| crystal | space group | case | theory | remark | result | expt. |
|---|---|---|---|---|---|---|
| stannite Cu2HgGeS4 | I-42m | - | GW (G₀W₀@r2SCAN) | - | theoretical electronic band gap 0.9 eV | Cu2HgGeS4 (high-temperature orthorhombic, Pmn21): band gap 1.6 eV |
| triclinic IrMoSe4 | P1 | - | r2SCAN+rVV10 shifted to the HSE06 gap | - | n(0) 3.64; ion-clamped dielectric constant 13.4; refractive index at a wavelength of 589 nm 4.52; optical birefringence (λ → ∞) 0.747; Δn(589 nm) 1.455; threshold energy for direct absorption of 1 per micrometer 1.36 eV | - |
| tetragonal Sc2HfZn5 | I4/mmm | - | r2SCAN | - | magnon stiffness 759 meV Å²; exchange stiffness 1.2 pJ/m | - |
| rhombohedral LaAlO3 | R-3c | Ca dopant on a La site neighboring a vacant Al site (Ca(La)–Vac(Al)) | HSE06 | the host may rearrange around Ca_La–v_Al(+1); a lower state of Ca_La–v_Al(+1) may be missing; the host may rearrange around v_Al(+2); a lower state of v_Al(+2) may be missing; a level of Ca_La–v_Al may be missing | pairing energy for Fermi energy at the valence band edge (isolated defects minus complex) 1.05 eV | - |
| Ba3Pt | Cmmm | - | r2SCAN+rVV10 | - | total magnetic moment per atom 0.0 μ_B/atom | - |
| hexagonal Y2IrSi3 | P63/mmc | - | r2SCAN | - | iridium electric field gradient (V_zz) 32.8 ×10²¹ V/m²; asymmetry parameter η of the Ir EFG tensor 0.00; Ir quadrupolar coupling constant C_Q (absolute value) 648 MHz; highest nuclear quadrupole resonance frequency of iridium 324 MHz; asymmetry parameter η of the Si EFG tensor 0.32 | - |
| ε-TaN | P-62m | dilute Si dopant | r2SCAN | it replaces Ta; with a chemical potential of -1.69 eV for the replaced atom | impurity solution energy relative to its pure element 1.32 eV | - |
| orthorhombic BaPtSn2 | Cmcm | - | r2SCAN | - | platinum electric field gradient (V_zz) 8.87 ×10²¹ V/m²; asymmetry parameter η of the Pt EFG tensor 0.97 | - |
| orthorhombic LaYIr2Ga4 | Amm2 | - | r2SCAN | - | asymmetry parameter η of the La EFG tensor 0.51 | - |
| ilmenite-type TiSnO3 | R-3 | Nb on Ti's site | r2SCAN+rVV10 with HSE06 band edges | - | E_ZPL (hole capture, initial charge 0) 1.20 eV; classical barrier for nonradiative hole capture in charge state 0 0.04 eV | - |
| ZnInF3 | Cmcm | - | r2SCAN+rVV10 shifted to the HSE06 gap | - | n(0) 4.40; refractive index at a wavelength of 589 nm 1.30 | - |
| tetragonal CuZn2MnS4 | I-42m | - | r2SCAN + spin-orbit coupling | - | Mn orbital moment for magnetization along the c axis 0.005 μB; manganese orbital moment m_orb for S ∥ a -0.001 μB | - |
| monoclinic MnTiVSe4 | Cm | - | r2SCAN | - | rms atomic displacement of manganese per Cartesian direction at 0 K 0.051 Å; rms atomic displacement of titanium per Cartesian direction at 0 K 0.046 Å; rms atomic displacement of vanadium per Cartesian direction at 0 K 0.045 Å; rms atomic displacement of selenium per Cartesian direction at 0 K 0.041 Å | - |
| orthorhombic Ba8IrPt2Au | Cmmm | Mössbauer signal from 197Au nuclei | r2SCAN | - | ΔE_Q(Au) 1.28 mm/s; gold electric field gradient (V_zz) 11.6 ×10²¹ V/m²; asymmetry parameter η of the Au EFG tensor 0.48 | - |
| orthorhombic In2GeS4 | Pnma | - | HSE06 + spin-orbit coupling | - | 600 K intrinsic carrier concentration 1.1e+14 cm⁻³ | - |
| orthorhombic Cu2HgGeSe2S2 | Fmm2 | - | GW (G₀W₀@HSE06) | - | theoretical smallest direct gap 1.05 eV; theoretical band gap with SOC 1.02 eV; theoretical lowest direct energy gap with spin–orbit effects 1.04 eV | - |